DFT results

| formula | functional | remark | thermodynamic energy threshold E_thr at 0 K [eV] |
|---|---|---|---|
| the gas-phase ion-pair formation e⁻ + MoCp(OH)2 → Mo(OH)2⁺ + Cp⁻ + e⁻ | PBE0-D3(BJ)//ωB97X-D3(BJ) | not checked against measurements; a ground state's spin is unsure | 8.72 |